Simulation summary

[r2SCAN] SnSSe (Cc), [010] axis strained uniaxially by -0.8% (remark: doubtful): hole effective mass (harmonic mean over directions) = 0.609 m_e
[PBEsol] ZnCd2CaO4 (Cm): hole effective mass (harmonic mean over directions) = 0.493 m_e
[PBEsol] Hf2PdPtGeSi (Pmm2): hole effective mass (harmonic mean over directions) = 0.436 m_e
[r2SCAN] YTaO4 (I-4m2): hole effective mass (harmonic mean over directions) = 2.829 m_e
[PBEsol] KH2PO3S (Cm), +1% biaxial strain in the (100) plane (remark: doubtful): hole effective mass (harmonic mean over directions) = 7.523 m_e
[PBE] ordered Ge1.5Si1.5N4 (Imm2), [001], [010] shear strain component = +0.75%: hole effective mass (harmonic mean over directions) = 0.770 m_e, E(ε) − E(0) = 0.425 meV atom⁻¹, tangential stress = 1.952 GPa
[r2SCAN] BaSrRb2Br6 (P21/c): hole effective mass (harmonic mean over directions) = 1.614 m_e
[PBEsol] SrCaTi2O6 (P4/mmm) (remark: doubtful): hole effective mass (harmonic mean over directions) = 1.129 m_e